Formula & Symmetry & Method & Result \\
\hline
IrPt$_{3}$Si$_{4}$Zr$_{2}$ & P-4m2, #115 & DFT (r2SCAN) & average Zr Bader charge 1.76 e; average Ir Bader charge -1.41 e; average Pt Bader charge -2.07 e; average Si Bader charge 1.02 e \\
L21 Co$_{2}$GeTi & - & DFT (r2SCAN) & average Co Bader charge -0.48 e; average Ti Bader charge 1.36 e; average Ge Bader charge -0.40 e \\
CrCsF$_{4}$ & P-62m, #189 & r2SCAN+U & average Cs Bader charge 0.94 e; average Cr Bader charge 2.07 e; average F Bader charge -0.75 e \\
Ir5Ga4Al & P4/mmm & DFT (r2SCAN) & average Ir Bader charge -1.16 e; average Ga Bader charge 0.88 e; average Al Bader charge 2.29 e \\
CuIr$_{2}$Si$_{3}$Sr$_{2}$ & Amm2, #38 & DFT (r2SCAN) & average Sr Bader charge 1.36 e; average Ir Bader charge -1.39 e; average Cu Bader charge -0.51 e; average Si Bader charge 0.19 e \\
AlCsGeO$_{4}$ & Imm2, #44 & DFT (r2SCAN) & average Cs Bader charge 0.88 e; average Al Bader charge 2.57 e; average Ge Bader charge 2.53 e; average O Bader charge -1.50 e \\
C12H16CdK2N12O16 & C2/m & r2SCAN+rVV10 & average K Bader charge 0.91 e; average Cd Bader charge 1.37 e; average C Bader charge 1.97 e; average O Bader charge -1.26 e; average N Bader charge -1.34 e; average H Bader charge 0.58 e \\
Bi3Sb2 & Cm & r2SCAN+rVV10 & average Bi Bader charge 0.16 e; average Sb Bader charge -0.23 e \\
Al$_{5}$La$_{6}$Mg & Cmmm, #65 & DFT (r2SCAN) & average La Bader charge 1.06 e; average Mg Bader charge 0.25 e; average Al Bader charge -1.32 e \\
Sr6Ag5Zn & Cmmm & DFT (r2SCAN) & average Sr Bader charge 1.28 e; average Ag Bader charge -1.29 e; average Zn Bader charge -1.21 e \\
CoRhTiZn & F-43m, #216 & DFT (r2SCAN) & average Ti Bader charge 1.46 e; average Co Bader charge -0.44 e; average Rh Bader charge -1.16 e; average Zn Bader charge 0.14 e \\
Br$_{5}$Hg$_{5}$Sb$_{2}$ & P-1, #2 & r2SCAN+rVV10 & average Hg Bader charge 0.21 e; average Sb Bader charge 0.75 e; average Br Bader charge -0.51 e \\
B$_{2}$O$_{4}$Pd & I-42d, #122 & DFT (r2SCAN) & average Pd Bader charge 1.01 e; average B Bader charge 2.44 e; average O Bader charge -1.47 e \\
calcium metagermanate perovskite & Pnma, #62 & DFT (r2SCAN) & average Ca Bader charge 1.60 e; average Ge Bader charge 2.56 e; average O Bader charge -1.39 e \\
Fe5Al3B2 & P4/mbm & DFT (r2SCAN) & average Fe Bader charge -0.64 e; average Al Bader charge 1.75 e; average B Bader charge -1.01 e \\
As$_{4}$HfNiPd$_{3}$Ti$_{2}$ & Pm, #6 & DFT (r2SCAN) & average Hf Bader charge 1.68 e; average Ti Bader charge 1.47 e; average Ni Bader charge -0.15 e; average Pd Bader charge -0.42 e; average As Bader charge -0.80 e \\
Al$_{2}$GaZn & P4/mmm, #123 & DFT (r2SCAN) & average Zn Bader charge -0.56 e; average Ga Bader charge -0.54 e; average Al Bader charge 0.55 e \\
CsBC3ClF9 & P213 & DFT (r2SCAN) & average Cs Bader charge 0.95 e; average B Bader charge 2.02 e; average C Bader charge 1.29 e; average Cl Bader charge -0.70 e; average F Bader charge -0.68 e \\
TiV5(PO4)6 & P1 & r2SCAN+U & average Ti Bader charge 2.47 e; average V Bader charge 1.98 e; average P Bader charge 3.91 e; average O Bader charge -1.49 e \\
AgOSc$_{2}$Y & P4/mmm, #123 & DFT (r2SCAN) & average Y Bader charge 1.51 e; average Sc Bader charge 1.35 e; average Ag Bader charge -2.60 e; average O Bader charge -1.60 e \\
AgAuCl$_{6}$ & C2/m, #12 & r2SCAN+rVV10 & average Ag Bader charge 0.71 e; average Au Bader charge 0.85 e; average Cl Bader charge -0.26 e \\
CrGeSe3 & P21/m & r2SCAN+rVV10 & average Cr Bader charge 1.23 e; average Ge Bader charge 0.85 e; average Se Bader charge -0.70 e \\
C10H8N2O6V2Zn & P-1 & r2SCAN+rVV10 & average N Bader charge -1.35 e; average H Bader charge 0.11 e; average Zn Bader charge 1.38 e; average V Bader charge 2.26 e; average C Bader charge 0.20 e; average O Bader charge -1.02 e \\
Ca$_{2}$CuPd$_{2}$ & Fdd2, #43 & DFT (r2SCAN) & average Ca Bader charge 1.35 e; average Pd Bader charge -1.13 e; average Cu Bader charge -0.43 e \\